vacant O site with 2 neighboring Hf exchanged for 2 La near the boundary between an amorphous HfO<sub>2</sub> film and the underlying amorphous In<sub>2</sub>O<sub>3</sub>, 5.4 angstroms inside the HfO<sub>2</sub> (amorphous) from interface 1 by TASK (remark: one site in one model; shallow levels aren't counted) => stable charge with the Fermi level at the VBM of amorphous In2O3 2 e, stable charge with the Fermi level at the CBM of amorphous In2O3 0.00 e
InGaZnO<sub>4</sub> (amorphous), O atom (neighbours Ga at 1.86 Å (which has 5 O), Zn at 1.97 Å (4 O), Zn at 2.14 Å (5 O), In at 2.20 Å (5 O)), defect-free, melt-quenched sample 6, broadened by 1 eV, energy scale aligned to the experimental peak of ZnO by r²SCAN with half a core hole (remark: not checked against measurements; a learned potential made the glass) => peak cross-section of the O K-edge absorption (1st of 2 peaks) 1.01 Mb, peak cross-section of the O K-edge absorption (2nd of 2 peaks) 1.29 Mb
Mo(110) bearing 3.6 terrace I per nm², etch step *MoI2 + *I → MoI3(g) (the Mo is an adatom, and takes I from the terrace), 1.12 nm² slab cell by r²SCAN+rVV10 => Mo-I distance at the transition state (a bond that the reaction forms) 3.15 Å, Mo-I distance at the transition state (a bond that the reaction breaks, shortest of 3) 2.85 Å, Mo-I distance at the transition state (a bond that the reaction breaks, longest of 3) 3.07 Å, lower bound on the transition state's imaginary frequency 12 cm-1
LiCu<sub>2</sub>Si in Fm-3m by RPBE + Boltzmann transport with electron-phonon scattering (remark: the same calculation in r2SCAN missed its lab check on Hall coefficients for a constant mean free path) => ordinary weak-field Hall coefficient at 295 K (negative if electron-like) 1.35 ×10⁻¹⁰ m³/C, phonon-limited Hall mobility at 295 K 23 cm²/(V s)
the gas-phase dissociative ionization e⁻ + InCl2(OPh) → InCl(OPh) + Cl⁺ + 2 e⁻ by B2GP-PLYP-D3(BJ)//ωB97X-D3(BJ) (remark: not checked against measurements) => thermochemical threshold energy at 0 K 16.47 eV
reaction Ir(C2H4)2(acac)(g) + 47/4 O2(g) → Ir(s) + 9 CO2(g) + 15/2 H2O(g), acac: acetylacetonate by rev-vdW-DF2 (remark: this method missed its lab check, putting depositions too far uphill) => electronic reaction energy -49.66 eV, reaction free energy with each gas at 1 bar (200 °C) -51.67 eV, reaction free energy with each gas at 1 bar (300 °C) -52.14 eV, reaction free energy with each gas at 1 bar (400 °C) -52.61 eV
gas-phase dissociation BH2(SMe) → BH(SMe) + H by r²SCAN-D4//ωB97X-D3(BJ) (remark: not checked against measurements) => bond dissociation energy at 0 K 4.18 eV
AlMe3 adsorbed on bare Ru(0001), coverage 0.99 per nm², intact by r²SCAN+rVV10 (remark: at best metastable, as a reacted form is lower in r2SCAN+rVV10) => net Bader charge on the adsorbate 0.41 e, work function change on adsorption -1.05 eV
H-saturated Si(100)-2×1 (two H per dimer, one on each Si), band of the rock of CH3 bonded to C (mixed with the C-C stretch of CH2 bonded to C and Si; wag of CH2 bonded to C and Si; the highest in wavenumber of 3 such; one mode per cell) at the reacting site after the step Si-H* + Si(nPr)Cl3 → Si-Si(nPr)Cl2* + HCl, 1.2 nm² per periodic cell by r²SCAN+rVV10 (remark: not checked against measurements; this method's intensities are noisy on Si and Ge, and weak ones by twofold or more; the product may have lower forms) => infrared intensity (per cell, field normal to the surface) 0.0 km/mol
rutile (titanium dioxide), Pd<sub>Ti</sub> center, best-case growth conditions for incorporation, μ_Pd = -0.08 eV and μ_Ti = -7.76 eV with the elemental standard states as zero by r²SCAN with HSE06 band edges (remark: not checked against measurements) => formation energy with Fermi level at valence band top (charge 0) 1.08 eV, formation energy with Fermi level at valence band top (charge -1) 3.09 eV, formation energy with Fermi level at valence band top (charge -2) 5.30 eV, formation energy with Fermi level in mid gap 1.08 eV
the reaction Mo(NH2)F4* → Mo(HF)(NH)F3* on Mo/N-terminated β-Mo2N(001) by optB88-vdW//rev-vdW-DF2 (remark: the same calculation in rev-vdW-DF2 missed its lab check) => activation barrier from the adsorbed reactant 1.55 eV
gaseous SnMe2I, name: iododimethyltin by r²SCAN-D4//ωB97X-D3(BJ) (remark: not checked against measurements; probably a little low, as the bonds to iodine come out too short) => vertical electron affinity 1.56 eV, anion vertical detachment energy 2.66 eV
IrAl in Pm-3m, suspended (110)-oriented film, 1.06 nm in thickness,, thickness: 5 atomic layers, adsorbate: F (ordered, top side only), coverage: 7.9 atoms/nm² by r²SCAN (remark: not checked against measurements) => adsorption energy per F atom (against ½ F2, negative if bound, without zero-point energy) -3.58 eV
(0001) surface of β-Si<sub>3</sub>N<sub>4</sub> with 6.0 NH<sub>2</sub> nm⁻² and 6.0 NH nm⁻², etch step (*N)SiF3 + NH3(g) → *NH + SiF3(NH2)(g) (NH3 breaking the last Si-N back bond; once the site has reacted with 2 HF), 1.50 nm² slab cell by ωB97M-V//r²SCAN+rVV10 (remark: r2SCAN+rVV10 missed its lab check on barriers; a higher saddle may lie on the way; the by-product is still bonded; the saddle covers only a later part of the step; the saddle covers only part of the step) => reverse barrier (from the adsorbed products) 0.67 eV
Lu<sub>3</sub>Ni<sub>6</sub>Si<sub>2</sub> in Im-3m, r2SCAN-relaxed structure by LAK + Boltzmann transport with a constant mean free path (remark: the same calculation in r2SCAN missed its lab check) => ordinary weak-field Hall coefficient at 295 K (negative if electron-like) -19.6 ×10⁻¹⁰ m³/C
amorphous In-Ga-Zn-O (In:Ga:Zn = 1:3:6), O atom (bonded to 1 Ga and 3 Zn at 1.90 to 2.27 Å), pristine, quenched model 1 by r²SCAN (remark: such values missed their lab check; a learned potential made the glass) => quadrupole coupling C_Q of ¹⁷O 2.37 MHz, field-gradient asymmetry η 0.65